Relaxed structures from a DFT study of the aqueous cleavage of the Mo-O bond of MoO2(OH)-OMoO2OH (a cluster model of MoO3) by HF2⁻; no further explicit waters

They can include metastable forms and fragments. Learned potentials proposed many of the starting structures.

The reactants' complex (2 F, 3 H, 2 Mo and 7 O atoms, charge -1, singlet), relaxed in B3LYP-D4 in a continuum of water:
14
pbc="F F F"
O 1.999 0.623 -1.878
Mo 0.406 1.2 -1.72
O 0.261 2.251 -0.216
O 0.025 2.142 -3.088
O -0.769 -0.27 -1.607
Mo -1.021 -1.793 -0.524
O 0.42 -2.698 -0.508
O -2.273 -2.761 -1.154
O -1.47 -1.287 1.188
F 0.321 -0.418 2.739
F 1.314 1.479 1.943
H 0.715 1.964 0.65
H -0.748 -0.965 1.831
H 0.821 0.532 2.343

The products' complex (2 F, 3 H, 2 Mo and 7 O atoms, charge -1, singlet), relaxed in B3LYP-D4 in a continuum of water:
14
pbc="F F F"
O -1.381 -0.239 1.344
Mo -1.085 -1.86 0.493
O 0.578 -2.146 0.335
O -1.617 -2.951 1.689
O -0.905 -0.369 -1.367
Mo 1.65 2.038 0.154
O 0.38 1.699 1.292
O 1.368 1.1 -1.276
O 3.157 1.568 0.838
F -2.118 -2.599 -0.933
F 1.68 3.885 -0.267
H -0.723 0.521 1.277
H -0.084 0.185 -1.36
H -0.9 -0.833 -2.218

An intermediate (2 F, 3 H, 2 Mo and 7 O atoms, charge -1, singlet), relaxed in B3LYP-D4 in a continuum of water:
14
pbc="F F F"
O -0.83 1.855 1.846
Mo -1.541 0.422 1.205
O -2.794 -0.102 2.265
O -2.227 0.766 -0.386
O -0.211 -0.935 1.047
Mo 1.251 -1.568 0.075
O 2.679 -1.249 0.928
O 1.02 -3.243 0.254
O 1.358 0.689 -0.621
F 1.519 -1.591 -1.805
F -0.767 1.462 -2.197
H -1.418 1.204 -1.467
H 0.667 0.972 -1.259
H 1.296 1.319 0.116

An intermediate (2 F, 3 H, 2 Mo and 7 O atoms, charge -1, singlet), relaxed in B3LYP-D4 in a continuum of water:
14
pbc="F F F"
O 1.842 -0.018 1.683
Mo 1.456 1.144 0.49
O 2.829 2.119 0.191
O 0.074 2.234 1.087
O 0.946 0.266 -1.043
Mo 0.161 -1.432 -1.659
O 0.345 -1.135 -3.321
O 1.451 -2.409 -1.143
O -2.045 0.776 1.56
F -1.36 -0.779 -0.584
F -1.087 -2.898 -1.848
H -1.865 0.136 0.838
H -0.767 1.738 1.37
H -1.981 0.259 2.379

An intermediate (2 F, 3 H, 2 Mo and 7 O atoms, charge -1, singlet), relaxed in B3LYP-D4 in a continuum of water:
14
pbc="F F F"
O 1.094 1.38 2.697
Mo 1.531 0.607 1.027
O 1.638 -1.105 1.223
O 3.019 1.213 0.43
O 0.249 0.926 -0.17
Mo -1.361 0.142 -1.361
O -1.889 1.675 -1.863
O -2.444 -0.933 -2.12
O -0.413 -1.878 -0.539
F -2.203 0.092 0.366
F 0.095 -0.102 -2.587
H 1.444 2.259 2.923
H -1.06 -2.49 -0.154
H 0.3 -1.785 0.129

An intermediate (2 F, 3 H, 2 Mo and 7 O atoms, charge -1, singlet), relaxed in B3LYP-D4 in a continuum of water:
14
pbc="F F F"
O -1.692 1.142 -1.326
Mo -1.835 -0.604 -1.052
O -3.445 -1.015 -0.585
O -1.427 -1.469 -2.489
O -0.604 -0.963 0.331
Mo 0.701 -0.183 1.471
O -0.291 0.494 2.672
O 1.37 -1.559 2.195
O 1.85 -0.334 -0.519
F 2.179 1.028 1.637
F 0.056 1.896 0.189
H 2.486 0.372 -0.72
H 1.335 -0.48 -1.33
H -0.683 1.676 -0.474

An intermediate (2 F, 3 H, 2 Mo and 7 O atoms, charge -1, singlet), relaxed in B3LYP-D4 in a continuum of water:
14
pbc="F F F"
O 0.078 1.981 -1.448
Mo 1.507 1.503 -0.511
O 2.934 1.633 -1.47
O 1.667 2.51 0.882
O 1.162 -0.284 -0.009
Mo -0.174 -1.636 0.03
O 0.537 -2.776 1.058
O -0.915 -0.226 1.698
O -0.001 -2.297 -1.525
F -2.026 -2.056 0.291
F -1.482 0.135 -1.201
H -0.512 0.655 1.78
H -1.875 -0.098 1.778
H -0.9 0.956 -1.355
